formula, symmetry, system, functional, result
cubic MgS2, Pa-3, "biaxially strained by +2% in the (001) plane, cell otherwise fixed", evGW@r2SCAN, calculated E_gap 4.71 eV
orthorhombic Ba2SnGe, Amm2, "biaxially strained by +2.25% in the (001) plane, cell otherwise fixed", DFT (PBEsol), minimum optical phonon frequency ω_min at the Γ point (imaginary modes negative) 61.58 cm⁻¹